DFT results

Q: What does mBJ give for tetragonal CsRbH2Cl4 (I422) (at a pressure of 1.5 GPa) (remark: doubtful)?
A: The hole mass (harmonic mean over directions) is 1.971 m_e.

Task: estimate the r2SCAN result for hexagonal Hf3Ti3CoSeS (P-6) (+1.6% (0001) biaxial strain).
Answer: density of states within about 0.2 eV of the Fermi level 0.556 states/eV per atom, energy relative to the unstrained cell 6.407 meV/atom and mean in-plane stress, positive in tension 3.536 GPa

Task: estimate the SevenNet-l3i5+D3(BJ) (machine-learned potential) result for C6H9AlF3NO (P21/c) (remark: without LO-TO splitting).
Answer: top optical phonon 3636 cm⁻¹

Q: What does HSE06 give for tetragonal Ta3Ti4 (I4/mmm) (remark: doubtful: it relaxed to a cell whose proportions differ from the given one's by over 8%)?
A: The volume is 17.6 Å³ per atom.

Q: What does optB88-vdW give for monoclinic Ta3NbO10 (Cm) (at a pressure of 8 GPa) (remark: doubtful: the cell's symmetry or starting geometry may have kept it from a lower structure)?
A: The theoretical smallest direct gap is 2.695 eV.

Q: What does PBEsol give for rhombohedral Ag3NbS3Se (R3m)?
A: The elastic constant C13 is 22.43 GPa, the elastic constant C33 is 38.88 GPa, the elastic constant C44 is 20.37 GPa, the Poisson's ratio (Hill average) is 0.289, the longitudinal speed of sound in a polycrystal is 3.218 km/s and the transverse speed of sound in a polycrystal is 1.753 km/s.

Task: estimate the MACE-MPA-0 (machine-learned potential) result for monoclinic RbKMoCl4Br2 (C2) (ε_[001] = -2.4%, uniaxial).
Answer: energy relative to the unstrained cell 0.763 meV/atom and uniaxial stress, positive in tension -0.295 GPa

Task: estimate the optB88-vdW result for chalcopyrite ZnSiP2 (I-42d).
Answer: volume 19.8 Å³ per atom